r2SCAN+rVV10 predicts that a (100)-oriented Sr$_3$In$_2$P$_4$ surface (Pnnm, orthorhombic) (top layer a half layer of Sr, then In, from the bulk band edges) has a conduction band minimum below the vacuum level of 2.5 eV.
r2SCAN+rVV10 predicts that a (100)-oriented Sr$_2$ZnAsP surface (Cmc2$_1$, orthorhombic) (top layer Sr$_2$ZnAsP, then Sr$_2$ZnAsP, from the bulk band edges) has a conduction band minimum below the vacuum level of 2.7 eV.
r2SCAN gives a (100)-oriented half-Heusler titanium nickel stannide surface (top layer TiSn, then Ni, from the bulk band edges) a conduction band minimum below the vacuum level of 4.0 eV.
r2SCAN predicts that a (100)-oriented CaBiCuS$_3$ surface (P2$_1$/m, monoclinic) (top layer Cu, then S, from the bulk band edges) has a conduction band minimum below the vacuum level of 3.2 eV.
r2SCAN gives a (100)-oriented RuSbAs surface (Pmn2$_1$, orthorhombic) (top layer RuSbAs, then RuSbAs, from the bulk band edges) a conduction band minimum below the vacuum level of 4.3 eV.
HSE06 gives the (10-10) surface of BiScTeO6 (P-31c) (ending in Sc (out of ScTe) over 2 O, 2 O, Te (out of ScTe) and 2 O, from the bulk band edges) a conduction band minimum below the vacuum level of 2.7 eV.
r2SCAN+rVV10 predicts that a (210)-oriented potassium auride oxide surface (Pm$\bar{3}$m, cubic) (top layer KAu, then K$_2$O, from the bulk band edges) has a conduction band minimum below the vacuum level of 2.1 eV.
HSE06 predicts that a (100)-oriented RuPS surface (P2$_1$/c, monoclinic) (top layer S, then Ru, from the bulk band edges) has a conduction band minimum below the vacuum level of 4.8 eV.
HSE06 gives the (011) surface of BaLaBi2S6 (P21/c) (ending in S over S and Bi, from the bulk band edges) a conduction band minimum below the vacuum level of 3.4 eV.
r2SCAN gives a (10$\bar{1}$0)-oriented La$_3$AgGeS$_7$ surface (P6$_3$, hexagonal) (top layer a half layer of Ag, then S, from the bulk band edges) a conduction band minimum below the vacuum level of 2.8 eV.
HSE06 gives a (100)-oriented Mg$_2$Ge$_3$O$_8$ surface (C2/m, monoclinic) (top layer Mg, then 4 O, from the bulk band edges) a conduction band minimum below the vacuum level of 1.2 eV.
r2SCAN gives a (011)-oriented Ba$_3$Si$_2$B$_6$O$_{16}$ surface (P$\bar{1}$, triclinic) (top layer a half layer of Ba, then B, from the bulk band edges) a conduction band minimum below the vacuum level of -1.1 eV.
r2SCAN+rVV10 gives a (110)-oriented C$_8$H$_8$DyNO$_9$ surface (P$\bar{1}$, triclinic) (top layer O, then 3 H, from the bulk band edges) (remark: 4f levels left out) a conduction band minimum below the vacuum level of 3.3 eV.
r2SCAN+U gives a (001)-oriented Ca$_3$Mn$_2$O$_6$ surface (I4/mmm, tetragonal) (top layer Ca, then O, from the bulk band edges) a conduction band minimum below the vacuum level of 2.0 eV.
r2SCAN+rVV10 predicts that a (100)-oriented La$_4$N$_2$Se$_3$ surface (C2/c, monoclinic) (top layer a half layer of Se, then Se and La, from the bulk band edges) has a conduction band minimum below the vacuum level of 3.9 eV.
HSE06 predicts that a (110)-oriented BiInO$_4$ surface (P2/c, monoclinic) (top layer 2 O, then BiIn, from the bulk band edges) has a conduction band minimum below the vacuum level of 7.3 eV.
r2SCAN+rVV10 predicts that a (10$\bar{1}$)-oriented RbVP$_2$S$_7$ surface (C2, monoclinic) (top layer S, then P, S, S and RbVS, from the bulk band edges) has a conduction band minimum below the vacuum level of 4.7 eV.
HSE06 predicts that a (001)-oriented MgAl$_2$TeSe$_3$ surface (P1, triclinic) (top layer a half layer of Al, then Te, from the bulk band edges) has a conduction band minimum below the vacuum level of 3.5 eV.
r2SCAN+rVV10 predicts that a (100)-oriented BiCuS$_2$ surface (Pnma, orthorhombic) (top layer S, then S and Bi$_2$Cu$_2$, from the bulk band edges) has a conduction band minimum below the vacuum level of 3.5 eV.
r2SCAN+rVV10 gives a (101)-oriented Ag$_2$InGaTe$_4$ surface (I$\bar{4}$, tetragonal) (top layer Te, then In, from the bulk band edges) a conduction band minimum below the vacuum level of 4.5 eV.
HSE06 gives a (100)-oriented Ba$_2$PtHfO$_6$ surface (Fm$\bar{3}$m, cubic) (top layer Ba$_2$O$_2$, then PtHfO$_4$, from the bulk band edges) a conduction band minimum below the vacuum level of 0.3 eV.
r2SCAN predicts that the (001) surface of breyite (CaSiO3) (P-1) (ending in 2 O over O, from the bulk band edges) has a conduction band minimum below the vacuum level of 1.0 eV.
r2SCAN predicts that a (100) slab of neighborite (sodium magnesium trifluoride) (top layer 2 F, then Na, from the bulk band edges) has a conduction band minimum below the vacuum level of 1.3 eV.
HSE06 gives a (110)-oriented SnV$_4$S$_8$ surface (F$\bar{4}$3m, cubic) (top layer S (out of VS), then a half layer of S, V (out of VS), SnV$_2$S$_4$, VS, 2 S, VS and SnV$_2$S$_4$, from the bulk band edges) a conduction band minimum below the vacuum level of 4.8 eV.